DFT-PBEsol gives Co₅Cu₆Pt (space group P-62m, no. 189) an energy of mixing from CoCu and PtCu in the P63/mmc structure of 8.011 meV/atom, a Poisson's ratio (Hill average) of 0.337, a longitudinal speed of sound in a polycrystal of 5.259 km/s, a transverse speed of sound in a polycrystal of 2.610 km/s and an elastic Debye temperature of 388.2 K.